Calculated properties

## Os in No. 194, F–vacancy complex
RPBE on rescaled r2SCAN geometries results
remark: not checked against measurements
log10 of the vacancy-to-host-atom ratio at which half of the fluorine is trapped at 100 °C: -71.7
log10 of the vacancy-to-host-atom ratio at which half of the fluorine is trapped at 400 °C: -40.1
log10 of the vacancy-to-host-atom ratio at which half of the fluorine is trapped at 800 °C: -25.4